delafossite CuYO<sub>2</sub> [R-3m, no. 166] (+2.4% biaxial strain in (0001), no Poisson relaxation) was studied in WC, where its energy relative to the unstrained structure equals 13.02 meV atom⁻¹ and its ⟨σ<sub>∥</sub>⟩ (tension positive) equals 5.502 GPa.
Hf2RhGa [P4/mmm] was studied in PET-OMAD-S (machine-learned potential) (remark: without LO-TO splitting), where its highest-frequency Γ mode without LO–TO splitting equals 181 cm⁻¹.